V_Si near the interface of SiO2 on a strain-relaxed Si0.25Ge0.75(001) substrate, 0.2 Å into the amorphous SiO2 from interface 1, at a site bonded to 2 O + 2 Si, Fermi level at the VBM of Si0.25Ge0.75, against Si
functional: HSE06
remark: one site in one model; not checked against measurements
defect formation energy in charge state 0: 1.77 eV

AlHF adsorbed on Al/Ru-terminated RuAl(110)
functional: optB88-vdW//rev-vdW-DF2
remark: the same calculation in rev-vdW-DF2 missed its lab check
energy of formation from Al(s) and HF(g): -3.62 eV

OH on Ir(111) with 7.8 preadsorbed CO per nm², 1.03 nm² surface supercell
functional: r²SCAN+rVV10//rev-vdW-DF2
remark: the same calculation in rev-vdW-DF2 missed its lab check on clean surfaces
reaction energy of formation from gaseous H2O and gaseous H2: 0.34 eV
weakening of adsorption relative to the clean surface (positive if weaker): 0.24 eV

substitutional Si on the C site near the SiO2/4H-SiC(1-100) interface, 0.7 Å into the 4H-SiC from interface 1, at a site bonded to 4 Si, Fermi level at the VBM of 4H-SiC, against Si and graphite
functional: r2SCAN
remark: one site in one model; includes a wider rearrangement of the stack; not checked against measurements
defect formation energy in charge state +2: 3.07 eV
defect formation energy in charge state +1: 3.26 eV

cyclo[C(CH3)CH2CH2CHCH] species on Si-terminated ZrSi2(021) (indexed in the c < a < b cell)
functional: r²SCAN+rVV10//rev-vdW-DF2
remark: the same calculation in rev-vdW-DF2 missed its lab check
reaction energy of formation from gaseous CH4 and gaseous H2: 5.17 eV

near-interface N_O in an a-HfO2/a-InGaZn4O7 stack, 1.7 Å into the amorphous HfO2 from interface 2, at a site bonded to 3 Hf, Fermi level at the VBM of amorphous InGaZn4O7, against N2 molecules and O2 molecules
functional: HSE06
remark: one site in one model; includes a wider rearrangement of the stack; not converged with the cell's size; not checked against measurements
defect formation energy in charge state +5: -6.54 eV
defect formation energy in charge state +4: -4.26 eV
defect formation energy in charge state +3: -1.07 eV

NH2 adsorbed on Rh(111) precovered with 2.5 Me-amd per nm², 1.57 nm² cell, Me-amd: N,N'-dimethylacetamidinate
functional: RPBE//rev-vdW-DF2
remark: the same calculation in rev-vdW-DF2 missed its lab check on clean surfaces
reaction energy of formation from gaseous NH3 and gaseous H2: 0.32 eV

interstitial H near the interface of amorphous SiO2 on monolayer MoS2, 0.4 Å into the monolayer MoS2 from interface 1, bonded to 1 O at charge +1, bonded to 1 S at charge -1, Fermi level at the VBM of monolayer MoS2, against H2 molecules
functional: HSE06+D3(BJ)
remark: one site in one model; not checked against measurements
defect formation energy in charge state 0: 1.43 eV
defect formation energy in charge state -1: 3.31 eV

CH2 adsorbed on Mo(110) precovered with 4.5 N(CH3)2 per nm², 1.12 nm² cell
functional: RPBE//rev-vdW-DF2
remark: the same calculation in rev-vdW-DF2 missed its lab check on clean surfaces; the layer rearranges into a higher form than its reference, and a lower one may exist
reaction energy of formation from gaseous CH4 and gaseous H2: 1.28 eV
weakening of adsorption relative to the clean surface (positive if weaker): 0.57 eV

Ta((CH3)3CN)(N(CH3)2) adsorbed on Al-terminated Al3Ta(110) precovered with 17.2 Al per nm², 1.4 nm² surface supercell
functional: optB88-vdW//rev-vdW-DF2
remark: the same calculation in rev-vdW-DF2 missed its lab check on clean surfaces; the surface itself rearranges
reaction energy to form it from solid tantalum and gaseous CH4, NH3 and H2: 3.26 eV
weakening of adsorption relative to the clean surface (positive if weaker): 0.57 eV

gallium vacancy near the interface of SiO2 with the two polar faces of GaN, d = 6.0 Å into GaN from interface 1, the (0001) (Ga-polar) face of GaN against SiO2, 4-fold N coordination, Fermi level at the GaN valence-band maximum, vs. α-Ga
functional: r2SCAN
remark: one site in one model; the defect moves or rebonds away from this site; not checked against measurements
defect formation energy in charge state +2: 6.96 eV
defect formation energy in charge state +1: 7.26 eV

Al(C2H5) on Al-terminated ZrAl3(110) with the ZrAl₃-type (D0₂₃) structure
functional: RPBE//rev-vdW-DF2
remark: the same calculation in rev-vdW-DF2 missed its lab check
E_f [reference phases: Al(s), CH4(g), H2(g)]: 1.27 eV

O vacancy in amorphous Sn–Zn–O with a cation ratio Sn:Zn of 2:1, averaged over 3 sites having 3 Sn about the O site, Fermi energy at the conduction band edge, with respect to ½O2
functional: HSE06
remark: a learned potential made the glass; not checked against measurements
formation energy in charge state +2: 2.78 eV

SiH3SiHSiH3 adsorbed on Si-terminated CoSi2(111) precovered with 9.0 Cl per nm², 1.12 nm² cell
functional: RPBE//rev-vdW-DF2
remark: the same calculation in rev-vdW-DF2 missed its lab check on clean surfaces; the layer rearranges into a higher form than its reference, and a lower one may exist; may include a further rebuilding of the surface
reaction energy of formation from gaseous SiH4 and gaseous H2: 3.11 eV

SiH3* on CH3-precovered Si-terminated t-WSi2(112) (4.8 CH3 per nm²), 1.24 nm² surface supercell
functional: rev-vdW-DF2
remark: this method missed its lab check on clean surfaces
reaction energy of formation from gaseous SiH4 and gaseous H2: -0.10 eV

Al(N(CH3)2)(acac) adsorbed on Al/Cu-terminated η2-CuAl(001) (axes b < c < a), acac: acetylacetonate
functional: rev-vdW-DF2
remark: this method missed its lab check
ΔE_form, energy zero set by solid Al and CH4, H2O, NH3 and H2 gases: 2.76 eV

CH3CH(CH2)NC(CH3)NCH(CH3)CH3 surface species on NiSi(010) with Ni and Si in the outermost layer (axis lengths b < a < c)
functional: r²SCAN+rVV10//rev-vdW-DF2
remark: the same calculation in rev-vdW-DF2 missed its lab check
reaction energy to form it from the gases CH4, NH3 and H2: 4.99 eV

SiHCl2 on EtCp-covered Co/Si-terminated CoSi(100) (1.9 EtCp per nm²), 1.56 nm² surface supercell
functional: RPBE//rev-vdW-DF2
remark: the same calculation in rev-vdW-DF2 missed its lab check on clean surfaces
reaction energy to form it from the gases HCl, SiH4 and H2: -1.91 eV

AlCpI adsorbed on Al-terminated Ni2Al3(10-11)
functional: rev-vdW-DF2
remark: this method missed its lab check
reaction energy to form it from solid aluminum and gaseous CH4, HI and H2: 3.02 eV

near-interface V_Si at Al2O3/4H-SiC(0001), 5.9 Å into the 4H-SiC from interface 1, the Si face, (0001), of 4H-SiC against Al2O3, at a site bonded to 4 C, Fermi level at the VBM of 4H-SiC, against Si
functional: HISS
remark: one site in one model; the defect moves or rebonds away from this site; not checked against measurements
defect formation energy in charge state +2: 4.17 eV
defect formation energy in charge state +1: 5.73 eV
defect formation energy in charge state 0: 8.06 eV

SiH3SiHSiH3 on nickel-terminated δ-Ni2Si(100) (axes b < a < c) with a pre-existing CO coverage of 5.7 per nm², 1.05 nm² surface supercell
functional: optB88-vdW//rev-vdW-DF2
remark: the same calculation in rev-vdW-DF2 missed its lab check on clean surfaces; the layer rearranges into a higher form than its reference, and a lower one may exist; an adsorbate has partly split
reaction energy of formation from gaseous SiH4 and gaseous H2: -1.53 eV

oxygen interstitial near the heterointerface of an amorphous HfO2 film on amorphous In2O3, 3.4 Å deep in a-HfO2 from interface 2, 3 Hf + 1 O bonded in charge state 0, 3 Hf bonded in charge state -2, E_F = VBM of amorphous In2O3, O2-molecule chemical potential
functional: r2SCAN
remark: one site in one model; not checked against measurements
defect formation energy in charge state 0: 1.03 eV
defect formation energy in charge state -1: 2.75 eV

SiHI2 adsorbate on the Si-terminated (011) surface of IrSi (axis setting b < a < c) precovered with 7.6 Si atoms per nm², 1.57 nm² surface supercell
functional: r²SCAN+rVV10//rev-vdW-DF2
remark: the same calculation in rev-vdW-DF2 missed its lab check on clean surfaces
reaction energy to form it from the gases HI, SiH4 and H2: -4.02 eV

SiH3 on the Si-terminated RhSi(011) surface (MnP type, axes b < a < c) with a precoverage of 15.2 Si per nm², 1.58 nm² surface supercell
functional: rev-vdW-DF2
remark: this method missed its lab check on clean surfaces
reaction energy of formation from gaseous SiH4 and gaseous H2: -0.74 eV